DFT results

With r²SCAN, we obtain for OsCaTl2O6 (space group C2/m) a nearest-neighbour Os–O distance of 1.85 angstrom, a nearest-neighbour Ca–O distance of 2.33 angstrom and a nearest-neighbour Tl–O distance of 2.79 angstrom.
Calculations on tetragonal K2SnCl6 (space group P4/mnc) with r2SCAN+rVV10 yield an average QTAIM atomic volume of K of 21.8 Å^3, an average QTAIM atomic volume of Sn of 12.2 Å^3 and an average QTAIM atomic volume of Cl of 31.0 Å^3.
With GW (G0W0 from r2SCAN), we obtain for ZnCs3H5 (space group I4/mcm) a computed bandgap of 5.04 eV.
With r²SCAN, we obtain for AuNb2B2 (space group Cmmm) an atomic volume of 12.7 Å³/atom.